{"formula": "Zr6N", "sg": "C2/m", "case": "N-site As (AsN), sublattice concentration 1/4", "xc": "r²SCAN", "substitution energy E_sub [eV]": 3.28}
{"formula": "Sc3Te4", "sg": "Pbam", "xc": "MS0", "N(E) within ~0.4 eV of E_F [states/eV per atom]": 0.348}
{"formula": "TiS3", "sg": "Cmcm", "xc": "MACE-MPA-0+D3(BJ) (machine-learned potential)", "E_f [eV/atom]": -1.13}
{"formula": "Ti2Ge", "sg": "P63/mmc", "xc": "r²SCAN", "lattice constant a [Å]": 4.492, "unit cell dimension c [Å]": 5.345, "density [g/cm3]": 5.987, "mean nearest-neighbour (NN) spacing [Å]": 2.620, "min. internuclear distance [Å]": 2.593}
{"formula": "InTeS2 (10-10)", "sg": "R-3m", "case": "slab thickness = 5.4 Å", "xc": "HSE", "remark": "doubtful: it includes the strain energy of another functional's geometry", "surface energy γ [J/m2]": 0.39}
{"formula": "Fe8Ti3Sc", "sg": "R3m", "xc": "r²SCAN", "remark": "doubtful", "lattice constant a [Å]": 4.870, "unit cell dimension c [Å]": 23.86}
{"formula": "FrCs2NbO4", "sg": "I-42m", "xc": "r²SCAN", "E_f [eV/atom]": -2.32}
{"formula": "Sc2SbBi (0 1 0)", "sg": "Pbcm", "case": "slab thickness = 3.6 Å", "xc": "GGA-PBEsol", "surface energy γ [J/m2]": 0.81}